ωB97M-V//r²SCAN+rVV10 predicts that the etch step (*Si)2(*SiH)Si(OH) + HCl(g) → (*Si)(*SiH)SiCl(OH) + *SiH (HCl breaking the Si-Si back bond) on Si(100)-(2×1), with one OH and one H on each dimer, and every OH on the same side of the row (1.18 nm² cell) (remark: r2SCAN+rVV10 missed its lab check on barriers; a lower path may exist) has a ΔE‡ relative to the adsorbed state of 2.29 eV, a saddle-point energy relative to the separated reactants of 1.83 eV and an activation energy of the reverse reaction of 2.39 eV.
rev-vdW-DF2//r²SCAN+rVV10 predicts that the reaction Cl* + BuSH → SBu* + HCl (BuSH = butanethiol) on (101)-oriented α-cristobalite SiO₂ capped with 4.9 Cl atoms per nm² of surface (1.63 nm² of surface per supercell) (remark: r2SCAN+rVV10 missed its lab check on barriers) has a ΔE‡ (from the adsorbed state) of 1.35 eV and a ΔE‡ relative to the separated reactants of 0.98 eV.